DFT results

crystal & symmetry & system & method & remark & result \\
\hline
BaSrZnS$_3$ & Pnma & - & r2SCAN+rVV10 & - & avg. on-site spring constant k of Ba 79 N/m; avg. on-site spring constant k of Sr 77 N/m; avg. on-site spring constant k of Zn 104 N/m; avg. on-site spring constant k of S 97 N/m \\
majindeite (Mg$_2$Mo$_3$O$_8$) & - & mobile electrons & HSE06 with spin–orbit coupling & - & S (600 K, doping 1e+18 cm⁻³) -798 uV/K; S (600 K, doping 1e+19 cm⁻³) -600 uV/K; S (600 K, doping 1e+20 cm⁻³) -402 uV/K; S (600 K, doping 1e+21 cm⁻³) -208 uV/K \\
Hf3ZrO8 & I-42m & - & r2SCAN & - & rms vibrational amplitude of hafnium along a single axis at T = 0 K 0.029 Å; rms vibrational amplitude of zirconium along a single axis at T = 0 K 0.033 Å; rms vibrational amplitude of oxygen along a single axis at T = 0 K 0.055 Å \\
AgAsS & Pnma & hole transport & HSE06 with spin–orbit coupling & - & S (900 K, doping 1e+18 cm⁻³) 24 uV/K; S (900 K, doping 1e+19 cm⁻³) 324 uV/K; S (900 K, doping 1e+20 cm⁻³) 191 uV/K; S (900 K, doping 1e+21 cm⁻³) 103 uV/K \\
NbTeS$_4$ & P$\bar{1}$ & - & r2SCAN and r2SCAN+rVV10 & - & total (electronic + ionic) dielectric constant 14 \\
Y$_2$SnTe$_4$ & C2/m & - & r2SCAN+rVV10 & - & rms vibrational amplitude of yttrium along a single axis at T = 298 K 0.115 Å; rms vibrational amplitude of tin along a single axis at T = 298 K 0.138 Å; rms vibrational amplitude of tellurium along a single axis at T = 298 K 0.113 Å \\
Sr$_3$Ga$_3$SbSi$_2$O$_{14}$ & P321 & - & r2SCAN & - & maximum Pockels coefficient r$_{max}$ 0.76 pm/V; largest product of the cubed refractive index and the Pockels coefficient 4.16 pm/V; maximum electro-optic figure of merit n³r/ε (ε along the field) 0.39 pm/V \\
ErNiP & P6$_3$/mmc & - & r2SCAN & - & superconducting transition temperature for μ* = 0.10 without 4f moments 0.19 K; superconducting transition temperature for μ* = 0.16 without 4f moments 0.00 K \\
NaAl(CO$_3$)(OH)$_2$ & Imma & mobile electrons & r2SCAN with spin–orbit coupling & - & S (600 K, doping 1e+18 cm⁻³) -524 uV/K; S (600 K, doping 1e+19 cm⁻³) -329 uV/K; S (600 K, doping 1e+20 cm⁻³) -160 uV/K; S (600 K, doping 1e+21 cm⁻³) -68 uV/K \\
Ba$_2$CaBi$_2$ & Cmc2$_1$ & - & r2SCAN with spin–orbit coupling & The undoped crystal's own electrons and holes change the coefficient by 10 μV/K or more up to 10¹⁸ per cm³ at 900 K, and the second set's often at heavier doping and lower temperature too. Those values hang on the gap, and on giving electrons and holes the same relaxation time. r2SCAN usually makes a gap too narrow. HSE06 gives these bands a gap of 0.95 eV & carrier concentration n = p in the undoped material at 600 K 1.4e+16 per cm³; carrier concentration n = p in the undoped material at 900 K 4.7e+17 per cm³ \\
kieserite (MgSO$_4$·H$_2$O) & - & hole transport & HSE06 with spin–orbit coupling & The holes are so heavy that they may hop rather than move in bands, which the calculation assumes & S (600 K, doping 1e+18 cm⁻³) 817 uV/K; S (600 K, doping 1e+19 cm⁻³) 618 uV/K; S (600 K, doping 1e+20 cm⁻³) 421 uV/K; S (600 K, doping 1e+21 cm⁻³) 230 uV/K \\
monoclinic Cu2GeS3 & Cc & - & r2SCAN & - & average total dielectric constant (electronic + ionic) 13.9; average polar optical phonon energy ħω_po 37 meV; mean phonon energy 26 meV \\
Y3Rh9Sn3Si2 & P-62m & holes & HSE06 with spin–orbit coupling & - & S (900 K, doping 1e+18 cm⁻³) -12 uV/K; S (900 K, doping 1e+19 cm⁻³) -12 uV/K; S (900 K, doping 1e+20 cm⁻³) -10 uV/K; S (900 K, doping 1e+21 cm⁻³) 6 uV/K \\
NH$_4$In(HPO$_3$)$_2$ & P6$_3$mc & - & r2SCAN+rVV10 & has imaginary modes & phonon ω$_{min}$ (imaginary modes negative) -339 cm^-1; highest phonon frequency ω$_{max}$ 3471 cm^-1; highest long-wavelength LO phonon frequency ω$_{LO}$ 3471 cm^-1 \\
BP & R-3m & at 600 K & r2SCAN & - & wavenumber below which modes carry 50% of the heat in a polycrystal with 100 nm grains 269 cm^-1; wavenumber below which modes carry 90% of the heat in a polycrystal with 100 nm grains 409 cm^-1 \\
TiTa$_3$C$_4$ & Pm$\bar{3}$m & - & r2SCAN & - & plasma frequency ω$_p$ 7.3 eV; Fermi velocity v$_F$ (rms) 0.87 ×10⁶ m/s; D(E$_F$) including both spins 0.29 per eV per atom; electron–phonon coupling constant λ 0.64; transport electron-phonon coupling constant 0.85; phonon energy at 50% of the integrated transport EPC strength λ$_{tr}$ 18 meV \\
Mg$_2$SnSiP$_4$ & I$\bar{4}$ & - & r2SCAN & - & Frohlich mass (hole) 0.83 m₀; electron Fröhlich mass 0.48 m₀ \\
Ru$_2$B$_3$ & P6$_3$/mmc & - & r2SCAN with spin–orbit coupling & The undoped crystal's own electrons and holes change the coefficient by 10 μV/K or more up to 10²¹ per cm³ at 300 K, up to 10²¹ at 600 K and up to 10²¹ at 900 K, and the second set's often at heavier doping and lower temperature too. Those values hang on the overlap, and on giving electrons and holes the same relaxation time. r2SCAN can close a real gap & intrinsic electrical conductivity divided by the relaxation time at 300 K 490 ×10¹⁸ per Ω m s; intrinsic electrical conductivity divided by the relaxation time at 600 K 490 ×10¹⁸ per Ω m s; intrinsic electrical conductivity divided by the relaxation time at 900 K 500 ×10¹⁸ per Ω m s \\
MgZnS$_2$ & P3m1 & - & r2SCAN & - & highest phonon frequency ω$_{max}$ 416 cm^-1; highest long-wavelength LO phonon frequency ω$_{LO}$ 416 cm^-1; average phonon frequency ⟨ω⟩ 230 cm^-1; Debye temperature θ$_D$ from the average phonon frequency 442 K; widest phononic band gap 6 cm^-1; energy of zero-point lattice vibrations 42.8 meV per atom \\
BaSc$_2$F$_8$ & C2/m & - & r2SCAN & - & Raman shift of the strongest line 198 cm^-1; area % of the strongest Raman peak 23; Raman scattering efficiency S of the strongest mode 24 ×10⁻⁹ per cm per sr; Raman efficiency summed over all modes 100 ×10⁻⁹ per cm per sr; directionally averaged high-frequency permittivity 2.69 \\
InSbTe$_3$ & R3m & - & r2SCAN with spin–orbit coupling & The undoped crystal's own electrons and holes change the coefficient by 10 μV/K or more up to 10¹⁹ per cm³ at 300 K, up to 10²⁰ at 600 K and up to 10²⁰ at 900 K, and the second set's often at heavier doping and lower temperature too. Those values, of which some even have their sign reversed, hang on the overlap, and on giving electrons and holes the same relaxation time. r2SCAN can close a real gap. HSE06 gives these bands a gap of 0.12 eV & intrinsic electrical conductivity divided by the relaxation time at 300 K 2.7 ×10¹⁸ per Ω m s; intrinsic electrical conductivity divided by the relaxation time at 600 K 6.5 ×10¹⁸ per Ω m s; intrinsic electrical conductivity divided by the relaxation time at 900 K 12 ×10¹⁸ per Ω m s \\
MgP$_2$ & P4$_3$2$_1$2 & hole transport & r2SCAN with spin–orbit coupling & - & maximum power factor per unit relaxation time (PF/τ) at 300 K 16 ×10¹⁰ W/(m K² s); maximum power factor per unit relaxation time (PF/τ) at 600 K 25 ×10¹⁰ W/(m K² s); maximum power factor per unit relaxation time (PF/τ) at 900 K 29 ×10¹⁰ W/(m K² s) \\
Sr$_5$CaS$_6$ & C2/m & - & r2SCAN and r2SCAN+rVV10 & - & total (electronic + ionic) dielectric constant 10 \\
Ba$_5$Se$_4$S & Immm & at 600 K & r2SCAN+rVV10 & - & force from third-order IFCs as % of that from second-order IFCs at classical thermal displacements 28; four-phonon scattering as a percentage of all scattering of heat-carrying phonons 17; coherences' conductivity κ$_C$ as a percentage of total lattice thermal conductivity 10 \\
SrMg2N2 & P-3m1 & - & r2SCAN & - & avg. on-site spring constant k of Sr 115 N/m; avg. on-site spring constant k of Mg 167 N/m; avg. on-site spring constant k of N 147 N/m \\
HoPS & Pnma & at 300 K & r2SCAN & - & κ$_L$ 6.4 W/m·K; κ$_L$ (isotopically pure) 6.4 W/m·K; κ$_{lat}$ (grain size 100 nm) 4.5 W/m·K; phononic thermal diffusivity 3.3 mm²/s; constant-volume volumetric heat capacity ρc_v 1.91 MJ/(m³ K); heat-capacity-weighted anharmonic phonon linewidth as a percentage of frequency 0.90 \\
tetragonal TlInTe$_2$ & - & - & r2SCAN and r2SCAN+rVV10 & - & highest polar LO phonon frequency 172 cm^-1 \\
InS & R$\bar{3}$m & - & r2SCAN+rVV10 and r2SCAN & - & electron polaron coupling constant α 0.370; polaronic binding energy of a conduction electron 14 meV; electron polaron mass 0.19 m₀; hole Fröhlich coupling constant 0.735; binding energy of the hole polaron 29 meV; polaron-renormalized hole effective mass 0.45 m₀ \\
LiMnFeF$_6$ & P321 & - & r2SCAN+U and HSE06 & - & stiffness coefficient c$_{11}$ 113 GPa; stiffness coefficient c$_{12}$ 49.8 GPa; stiffness coefficient c$_{13}$ 54.3 GPa; stiffness coefficient c$_{33}$ 91.7 GPa; stiffness coefficient c$_{44}$ 36.5 GPa; stiffness coefficient c$_{14}$ -8.8 GPa \\
C$_4$H$_7$InO$_5$ & Cmcm & mobile electrons & HSE06 with spin–orbit coupling & - & maximum power factor per unit relaxation time (PF/τ) at 300 K 3.6 ×10¹⁰ W/(m K² s); maximum power factor per unit relaxation time (PF/τ) at 600 K 9.3 ×10¹⁰ W/(m K² s); maximum power factor per unit relaxation time (PF/τ) at 900 K 15 ×10¹⁰ W/(m K² s) \\
RbSn$_4$S$_8$ & C2/m & at 600 K & r2SCAN+rVV10 & metallic, and in good metals electrons carry most of the heat; the lattice part leaves out scattering by electrons, so may be too high & κ$_L$ 1.2 W/m·K; κ$_L$ (isotopically pure) 1.2 W/m·K; κ$_{lat}$ (grain size 100 nm) 1.0 W/m·K; phononic thermal diffusivity 0.85 mm²/s; constant-volume volumetric heat capacity ρc_v 1.37 MJ/(m³ K); heat-capacity-weighted anharmonic phonon linewidth as a percentage of frequency 6.5 \\
ScAlTeO6 & P-31c & - & r2SCAN & - & vibrational free energy at 50 K 81 meV per atom; vibrational free energy at 100 K 80 meV per atom; vibrational free energy at 200 K 75 meV per atom; vibrational free energy at 298 K 64 meV per atom; vibrational free energy at 600 K -4 meV per atom; vibrational free energy at 1000 K -148 meV per atom \\